Simulation summary

With PBEsol, we obtain for a defect pair of a vanadium substitutional and a single vacancy in elemental ruthenium (in the lowest form on its migration path) (remark: a rival form or path lies close; this method missed its lab check) a V$_{rel}$ of -4.5 Å^3.
Calculations on the reaction Hf(MeCp)2Me(OMe) → C14H19HfO* + H* (by C-H scission; Hf(MeCp)2Me(OMe) = methoxo(methyl)bis(methylcyclopentadienyl)hafnium) on Cu (111), bare (1.48 nm² cell, gas at 10 Pa) with transition-state theory on optB88-vdW//r2SCAN+rVV10 (remark: r2SCAN+rVV10 missed its lab check on sticking probabilities; assumes that the H is carried off) yield a log10(r$_{net}$ / s⁻¹) per site at 150 °C, competing reactions neglected of -6.1, a log10(r$_{net}$ / s⁻¹) per site at 250 °C, competing reactions neglected of -5.6, a log10(r$_{net}$ / s⁻¹) per site at 350 °C, competing reactions neglected of -5.2 and a log10(r$_{net}$ / s⁻¹) per site at 450 °C, competing reactions neglected of -4.9.